DFT results

MACE-MPA-0 (machine-learned potential) run on ZrPdIn (space group Cmcm) finished: lowest zone-centre optic mode frequency (negative when imaginary) = 67.83 1/cm
PBEsol run on KGaGeS4 (space group I-4, no. 82) finished: lowest zone-centre optic mode frequency (negative when imaginary) = 70.30 1/cm, relative permittivity ε_r (electronic contribution, averaged over directions) = 4.982, direction-averaged n(0) = 2.232, birefringence Δn (n_e − n_o) = -0.061
r2SCAN run on ZrPtPd2 (space group P4/mmm, no. 123) finished: lowest zone-centre optic mode frequency (negative when imaginary) = 125.9 1/cm
r2SCAN run on Ga2Al3N5 (space group I4/mmm) (remark: doubtful: the result may have an error that comes from the set-up or the analysis) finished: lowest zone-centre optic mode frequency (negative when imaginary) = 126.1 1/cm
PBEsol run on V5S4 (space group I4/m, no. 87) finished: lowest zone-centre optic mode frequency (negative when imaginary) = 189.8 1/cm
r2SCAN run on HfZrTa2Ge2 (space group I4mm, no. 107), under uniaxial strain of -0.5% in the [110] direction finished: lowest zone-centre optic mode frequency (negative when imaginary) = 101.1 1/cm
r2SCAN run on Cd3Be4S6Se (space group R3m, no. 160) finished: lowest zone-centre optic mode frequency (negative when imaginary) = 31.29 1/cm, relative permittivity ε_r (electronic contribution, averaged over directions) = 5.368, direction-averaged n(0) = 2.317, birefringence Δn (n_e − n_o) = 0.107
HISS run on NbGa (space group Cmcm, no. 63) finished: lowest zone-centre optic mode frequency (negative when imaginary) = 89.20 1/cm
SevenNet-l3i5 (machine-learned potential) run on fluorite-type AuAl2, +2.4% equibiaxial strain in (001) finished: lowest zone-centre optic mode frequency (negative when imaginary) = 182.1 1/cm
SevenNet-0 (machine-learned potential) run on Pb2SnSe2Te (space group P-3m1, no. 164) finished: lowest zone-centre optic mode frequency (negative when imaginary) = -30.28 1/cm
LDA run on β1-Cu3Al (space group Fm-3m) finished: lowest zone-centre optic mode frequency (negative when imaginary) = 188.8 1/cm
r2SCAN run on SrZrF6 (space group P312, no. 149) finished: lowest zone-centre optic mode frequency (negative when imaginary) = 54.03 1/cm, relative permittivity ε_r (electronic contribution, averaged over directions) = 2.006, direction-averaged n(0) = 1.416, birefringence Δn (n_e − n_o) = 0.027